Relaxed structures from a DFT study of NbF5 adsorbed on Si-terminated NbSi2(10-12) precovered with 5.2 I per nm²

They can include metastable forms and reference structures, such as a clean host or a free molecule. Learned potentials proposed many of the starting structures, and made any amorphous part.

A slab (F5I8Nb28Si60), relaxed in rev-vdW-DF2 with the first 45 atoms held:
101
Lattice="14.3393 0 0 -4.658 10.7008 0 0 0 27.5" pbc="T T F"
Si 10.837 1.617 6
Si 6.56 2.243 6.037
Si -0.275 5.184 6
Si 9.787 5.81 6.037
Si 2.952 8.751 6
Si -1.325 9.377 6.037
Si 13.782 0.504 6.487
Si 2.67 4.071 6.487
Si 5.897 7.638 6.487
Nb 8.364 0.541 6.881
Si 4.105 1.081 6.863
Nb 11.592 4.108 6.881
Si 7.332 4.648 6.863
Nb 0.479 7.674 6.881
Si 10.559 8.215 6.863
Nb 0.284 2.986 7.313
Nb 3.511 6.553 7.313
Nb 6.738 10.12 7.313
Nb 1.702 0.082 7.744
Nb 4.929 3.648 7.744
Nb 8.156 7.215 7.744
Si 9.119 3.031 7.763
Si -1.993 6.598 7.763
Si 1.234 10.165 7.763
Si 12.238 1.901 8.138
Si 1.126 5.468 8.138
Si 4.353 9.035 8.138
Si 6.803 2.023 8.588
Si 2.526 2.649 8.626
Si 10.03 5.59 8.588
Si 5.753 6.216 8.626
Si -1.082 9.157 8.588
Si 8.981 9.783 8.626
Si 9.748 0.911 9.076
Si -1.364 4.478 9.076
Si 1.863 8.045 9.076
Nb 4.331 0.947 9.47
Si 0.071 1.487 9.451
Nb 7.558 4.514 9.47
Si 3.298 5.054 9.451
Nb 10.785 8.081 9.47
Si 6.525 8.621 9.451
Nb 10.589 3.393 9.901
Nb -0.523 6.96 9.901
Nb 2.704 10.526 9.901
Nb 12.008 0.494 10.283
Si 5.093 3.432 10.325
Nb 0.903 4.073 10.285
Si 8.324 6.999 10.322
Nb 4.126 7.636 10.288
Si -2.788 10.567 10.323
Si 8.223 2.295 10.71
Si 11.453 5.861 10.704
Si 0.339 9.433 10.704
Si 12.833 3.053 11.124
Si 1.726 6.637 11.148
Si 4.95 10.201 11.144
Si 2.684 2.408 11.236
Si 5.917 5.976 11.238
Si 9.143 9.546 11.239
Si 8.952 4.879 11.74
Si -2.147 8.448 11.742
Si 5.737 1.308 11.752
Nb 0.275 1.383 12.002
Nb 3.502 4.955 11.991
Nb 6.73 8.52 11.989
Si 10.487 1.873 12.189
Si -0.622 5.428 12.186
Si 2.584 8.996 12.175
Nb 3.353 0.205 12.436
Nb 6.573 3.773 12.44
Nb 9.804 7.344 12.436
Nb 0.123 7.953 12.838
Si 12.246 0.307 12.916
Nb 8.006 0.818 12.854
Si 1.179 3.925 12.905
Nb 11.213 4.409 12.859
Si 4.371 7.481 12.903
Si 4.204 2.75 13.11
Si 7.439 6.325 13.113
Si -3.659 9.885 13.108
Si -1.211 2.852 13.534
Si 8.905 3.12 13.528
Si -2.193 6.706 13.51
Si 1.025 10.252 13.527
Si 2.103 6.436 13.735
Si 5.269 9.94 13.688
I 3.129 1.508 15.124
I 6.341 5.082 15.098
I 9.618 8.653 15.111
I 10.088 4.184 15.547
I 6.921 0.47 15.567
I -0.953 7.615 15.559
F 11.977 1.205 16.019
I 2.512 5.781 16.165
I 5.643 9.016 16.172
F 9.757 1.386 17.475
Nb 11.478 0.659 17.773
F 8.373 10.284 17.802
F 12.162 2.108 18.711
F 6.125 10.325 19.175

A slab (F5I8Nb28Si60), relaxed in rev-vdW-DF2 with the first 45 atoms held:
101
Lattice="14.3393 0 0 -4.658 10.7008 0 0 0 27.5" pbc="T T F"
Si 10.837 1.617 6
Si 6.56 2.243 6.037
Si -0.275 5.184 6
Si 9.787 5.81 6.037
Si 2.952 8.751 6
Si -1.325 9.377 6.037
Si 13.782 0.504 6.487
Si 2.67 4.071 6.487
Si 5.897 7.638 6.487
Nb 8.364 0.541 6.881
Si 4.105 1.081 6.863
Nb 11.592 4.108 6.881
Si 7.332 4.648 6.863
Nb 0.479 7.674 6.881
Si 10.559 8.215 6.863
Nb 0.284 2.986 7.313
Nb 3.511 6.553 7.313
Nb 6.738 10.12 7.313
Nb 1.702 0.082 7.744
Nb 4.929 3.648 7.744
Nb 8.156 7.215 7.744
Si 9.119 3.031 7.763
Si -1.993 6.598 7.763
Si 1.234 10.165 7.763
Si 12.238 1.901 8.138
Si 1.126 5.468 8.138
Si 4.353 9.035 8.138
Si 6.803 2.023 8.588
Si 2.526 2.649 8.626
Si 10.03 5.59 8.588
Si 5.753 6.216 8.626
Si -1.082 9.157 8.588
Si 8.981 9.783 8.626
Si 9.748 0.911 9.076
Si -1.364 4.478 9.076
Si 1.863 8.045 9.076
Nb 4.331 0.947 9.47
Si 0.071 1.487 9.451
Nb 7.558 4.514 9.47
Si 3.298 5.054 9.451
Nb 10.785 8.081 9.47
Si 6.525 8.621 9.451
Nb 10.589 3.393 9.901
Nb -0.523 6.96 9.901
Nb 2.704 10.526 9.901
Nb 12.011 0.502 10.287
Si 5.097 3.433 10.323
Nb 0.895 4.061 10.283
Si 8.321 6.999 10.325
Nb 4.13 7.64 10.285
Si -2.789 10.566 10.322
Si 8.225 2.299 10.704
Si 11.45 5.862 10.71
Si 0.34 9.428 10.704
Si 12.835 3.067 11.144
Si 1.721 6.62 11.124
Si 4.953 10.204 11.148
Si 2.689 2.413 11.239
Si 5.911 5.975 11.236
Si 9.144 9.544 11.238
Si 5.738 1.315 11.742
Si -2.16 8.446 11.74
Si 8.964 4.875 11.752
Nb 0.277 1.387 11.989
Nb 3.502 4.95 12.002
Nb 6.73 8.522 11.991
Si 10.47 1.862 12.176
Si -0.626 5.44 12.189
Si 2.605 8.994 12.186
Nb 3.35 0.211 12.436
Nb 6.581 3.772 12.436
Nb 9.801 7.34 12.44
Nb 8.008 0.819 12.838
Si 12.257 0.346 12.903
Si 1.134 3.874 12.916
Nb 11.233 4.385 12.854
Si 4.405 7.491 12.906
Nb 0.101 7.976 12.859
Si 4.226 2.751 13.108
Si 7.432 6.317 13.11
Si -3.673 9.893 13.114
Si 8.911 3.118 13.527
Si 2.011 6.414 13.534
Si -2.208 6.687 13.528
Si 1.034 10.273 13.51
Si -1.186 2.805 13.688
Si 5.329 10.002 13.734
I 3.165 1.52 15.111
I 6.357 5.076 15.124
I 9.568 8.649 15.098
I -1.025 7.753 15.547
I 6.932 0.481 15.559
I 10.148 4.037 15.567
F 0.88 4.771 16.019
I -0.807 1.883 16.173
I 5.738 9.346 16.164
F -1.349 4.956 17.462
F 1.919 3.147 17.809
Nb 0.37 4.229 17.771
F 1.052 5.679 18.708
F -0.334 3.202 19.174

A slab (F5I8Nb28Si60), relaxed in rev-vdW-DF2 with the first 45 atoms held:
101
Lattice="14.3393 0 0 -4.658 10.7008 0 0 0 27.5" pbc="T T F"
Si 10.837 1.617 6
Si 6.56 2.243 6.037
Si -0.275 5.184 6
Si 9.787 5.81 6.037
Si 2.952 8.751 6
Si -1.325 9.377 6.037
Si 13.782 0.504 6.487
Si 2.67 4.071 6.487
Si 5.897 7.638 6.487
Nb 8.364 0.541 6.881
Si 4.105 1.081 6.863
Nb 11.592 4.108 6.881
Si 7.332 4.648 6.863
Nb 0.479 7.674 6.881
Si 10.559 8.215 6.863
Nb 0.284 2.986 7.313
Nb 3.511 6.553 7.313
Nb 6.738 10.12 7.313
Nb 1.702 0.082 7.744
Nb 4.929 3.648 7.744
Nb 8.156 7.215 7.744
Si 9.119 3.031 7.763
Si -1.993 6.598 7.763
Si 1.234 10.165 7.763
Si 12.238 1.901 8.138
Si 1.126 5.468 8.138
Si 4.353 9.035 8.138
Si 6.803 2.023 8.588
Si 2.526 2.649 8.626
Si 10.03 5.59 8.588
Si 5.753 6.216 8.626
Si -1.082 9.157 8.588
Si 8.981 9.783 8.626
Si 9.748 0.911 9.076
Si -1.364 4.478 9.076
Si 1.863 8.045 9.076
Nb 4.331 0.947 9.47
Si 0.071 1.487 9.451
Nb 7.558 4.514 9.47
Si 3.298 5.054 9.451
Nb 10.785 8.081 9.47
Si 6.525 8.621 9.451
Nb 10.589 3.393 9.901
Nb -0.523 6.96 9.901
Nb 2.704 10.526 9.901
Nb 11.998 0.51 10.296
Si 5.078 3.424 10.321
Nb 0.905 4.073 10.314
Si 8.313 7.003 10.307
Nb 4.124 7.647 10.288
Si -2.792 10.594 10.308
Si 8.226 2.28 10.72
Si 11.457 5.858 10.685
Si 0.358 9.414 10.691
Si 2.742 2.444 11.211
Si 12.846 3.044 11.158
Si 5.909 5.997 11.223
Si 1.737 6.629 11.155
Si 9.096 9.533 11.202
Si 4.927 10.219 11.164
Si 5.756 1.294 11.734
Si 8.963 4.9 11.702
Si -2.115 8.403 11.712
Nb 3.524 4.928 12.026
Nb 6.72 8.531 11.979
Nb 0.321 1.401 12.114
Si -0.677 5.454 12.146
Si 10.47 1.86 12.219
Si 2.544 9.031 12.242
Nb 3.327 0.198 12.375
Nb 6.588 3.805 12.375
Nb 9.803 7.322 12.399
Nb 11.217 4.404 12.82
Nb 0.129 7.963 12.827
Si 12.288 0.367 12.936
Nb 7.998 0.849 12.932
Si 4.372 7.517 12.895
Si 1.149 4.078 12.956
Si -3.689 9.765 12.995
Si 7.444 6.334 13.08
Si 4.321 2.663 13.2
Si 8.891 3.201 13.462
Si -2.205 6.69 13.53
Si 0.92 10.35 13.601
Si 5.357 9.977 13.708
Si -1.035 3.149 13.781
Si 2.146 6.503 13.766
I 1.931 1.338 14.624
F 4.831 2.324 14.848
I 6.367 5.198 15.069
I 9.583 8.611 15.08
F 7.962 0.984 15.214
I 10.085 4.067 15.522
I -0.969 7.61 15.555
Nb 6.103 0.711 15.94
I 2.595 5.895 16.184
I 5.672 9.47 16.159
I -0.77 2.881 16.32
F 2.136 9.869 16.704
F 4.457 0.396 16.784
F 6.412 2.37 16.781

A slab (F5I8Nb28Si60), relaxed in rev-vdW-DF2 with the first 45 atoms held:
101
Lattice="14.3393 0 0 -4.658 10.7008 0 0 0 27.5" pbc="T T F"
Si 10.837 1.617 6
Si 6.56 2.243 6.037
Si -0.275 5.184 6
Si 9.787 5.81 6.037
Si 2.952 8.751 6
Si -1.325 9.377 6.037
Si 13.782 0.504 6.487
Si 2.67 4.071 6.487
Si 5.897 7.638 6.487
Nb 8.364 0.541 6.881
Si 4.105 1.081 6.863
Nb 11.592 4.108 6.881
Si 7.332 4.648 6.863
Nb 0.479 7.674 6.881
Si 10.559 8.215 6.863
Nb 0.284 2.986 7.313
Nb 3.511 6.553 7.313
Nb 6.738 10.12 7.313
Nb 1.702 0.082 7.744
Nb 4.929 3.648 7.744
Nb 8.156 7.215 7.744
Si 9.119 3.031 7.763
Si -1.993 6.598 7.763
Si 1.234 10.165 7.763
Si 12.238 1.901 8.138
Si 1.126 5.468 8.138
Si 4.353 9.035 8.138
Si 6.803 2.023 8.588
Si 2.526 2.649 8.626
Si 10.03 5.59 8.588
Si 5.753 6.216 8.626
Si -1.082 9.157 8.588
Si 8.981 9.783 8.626
Si 9.748 0.911 9.076
Si -1.364 4.478 9.076
Si 1.863 8.045 9.076
Nb 4.331 0.947 9.47
Si 0.071 1.487 9.451
Nb 7.558 4.514 9.47
Si 3.298 5.054 9.451
Nb 10.785 8.081 9.47
Si 6.525 8.621 9.451
Nb 10.589 3.393 9.901
Nb -0.523 6.96 9.901
Nb 2.704 10.526 9.901
Nb 12.016 0.507 10.29
Si 5.096 3.434 10.324
Nb 0.9 4.068 10.289
Si 8.325 7.001 10.321
Nb 4.123 7.628 10.282
Si -2.79 10.566 10.325
Si 8.224 2.293 10.706
Si 11.453 5.866 10.7
Si 0.337 9.431 10.706
Si 12.84 3.072 11.142
Si 1.725 6.635 11.149
Si 4.944 10.179 11.12
Si 2.687 2.41 11.242
Si 5.914 5.979 11.242
Si 9.145 9.544 11.237
Si 5.728 1.311 11.746
Si 8.965 4.877 11.738
Si -2.149 8.445 11.749
Nb 0.275 1.388 11.993
Nb 3.503 4.954 11.994
Nb 6.734 8.517 12.001
Si 10.482 1.865 12.185
Si -0.635 5.425 12.179
Si 2.596 8.997 12.18
Nb 3.352 0.206 12.44
Nb 6.578 3.776 12.44
Nb 9.81 7.339 12.43
Nb 11.23 4.39 12.834
Nb 0.12 7.947 12.841
Si 12.286 0.369 12.915
Nb 7.989 0.832 12.863
Si 1.153 3.915 12.915
Si 4.364 7.454 12.913
Si 4.215 2.758 13.112
Si 7.457 6.317 13.104
Si -3.668 9.887 13.112
Si 8.912 3.136 13.521
Si -2.198 6.687 13.513
Si 5.288 10.029 13.526
Si 1.026 10.239 13.524
Si -1.162 2.851 13.698
Si 2.082 6.413 13.738
I 3.172 1.514 15.118
I 6.382 5.096 15.115
I 9.596 8.635 15.099
I 10.149 4.104 15.536
I 6.927 0.455 15.587
I -0.961 7.59 15.56
I 2.537 5.806 16.172
F 10.889 0.507 16.266
I -0.612 2.351 16.266
F 8.11 9.912 17.613
Nb 11.658 0.698 17.987
F 10.741 2.333 18.203
F 5.809 10.431 19.026
F 12.943 1.286 19.219

A slab (F5I8Nb28Si60), relaxed in rev-vdW-DF2 with the first 45 atoms held:
101
Lattice="14.3393 0 0 -4.658 10.7008 0 0 0 27.5" pbc="T T F"
Si 10.837 1.617 6
Si 6.56 2.243 6.037
Si -0.275 5.184 6
Si 9.787 5.81 6.037
Si 2.952 8.751 6
Si -1.325 9.377 6.037
Si 13.782 0.504 6.487
Si 2.67 4.071 6.487
Si 5.897 7.638 6.487
Nb 8.364 0.541 6.881
Si 4.105 1.081 6.863
Nb 11.592 4.108 6.881
Si 7.332 4.648 6.863
Nb 0.479 7.674 6.881
Si 10.559 8.215 6.863
Nb 0.284 2.986 7.313
Nb 3.511 6.553 7.313
Nb 6.738 10.12 7.313
Nb 1.702 0.082 7.744
Nb 4.929 3.648 7.744
Nb 8.156 7.215 7.744
Si 9.119 3.031 7.763
Si -1.993 6.598 7.763
Si 1.234 10.165 7.763
Si 12.238 1.901 8.138
Si 1.126 5.468 8.138
Si 4.353 9.035 8.138
Si 6.803 2.023 8.588
Si 2.526 2.649 8.626
Si 10.03 5.59 8.588
Si 5.753 6.216 8.626
Si -1.082 9.157 8.588
Si 8.981 9.783 8.626
Si 9.748 0.911 9.076
Si -1.364 4.478 9.076
Si 1.863 8.045 9.076
Nb 4.331 0.947 9.47
Si 0.071 1.487 9.451
Nb 7.558 4.514 9.47
Si 3.298 5.054 9.451
Nb 10.785 8.081 9.47
Si 6.525 8.621 9.451
Nb 10.589 3.393 9.901
Nb -0.523 6.96 9.901
Nb 2.704 10.526 9.901
Si 5.091 3.426 10.319
Nb 0.894 4.081 10.283
Si 8.319 7.012 10.29
Nb 4.11 7.635 10.277
Si -2.809 10.573 10.325
Nb 12.016 0.506 10.36
Si 8.236 2.285 10.697
Si 11.476 5.856 10.684
Si 0.335 9.427 10.699
Si 2.667 2.394 11.193
Si 12.818 3.053 11.174
Si 5.844 5.944 11.155
Si 1.715 6.642 11.15
Si 4.964 10.188 11.153
Si 9.145 9.591 11.291
Si 5.739 1.299 11.729
Si 9.04 4.815 11.659
Si -2.137 8.45 11.701
Nb 0.281 1.417 12.012
Nb 3.49 4.96 12.009
Nb 6.734 8.488 12.096
Si 10.487 1.857 12.231
Si -0.659 5.466 12.188
Si 2.59 8.992 12.196
Nb 9.806 7.323 12.334
Nb 3.343 0.211 12.4
Nb 6.564 3.753 12.444
Nb 7.988 0.819 12.833
Nb 0.098 7.974 12.838
Si 1.202 3.978 12.86
Nb 11.236 4.418 12.851
Si 7.457 6.127 12.886
Si 4.341 7.41 12.906
Si 12.176 0.278 13.067
Si 4.175 2.73 13.057
Si -3.648 9.885 13.167
Si 8.894 3.136 13.512
Si -2.279 6.766 13.512
Si 1.006 10.272 13.507
Si -0.927 3.171 13.693
Si 2.01 6.423 13.745
Si 5.049 9.771 13.75
I 8.187 7.725 14.697
F -4.084 9.98 14.803
I 3.124 1.558 15.059
I 5.921 4.604 15.135
Nb 13.291 1.026 15.434
F -0.515 3.169 15.42
I 6.826 0.63 15.514
I 10.017 4.233 15.519
I -1.145 7.828 15.528
F 11.768 1.771 16.188
I 2.212 5.685 16.163
I 4.981 8.882 16.164
F 8.055 10.091 16.211
F 0.458 1.067 16.569
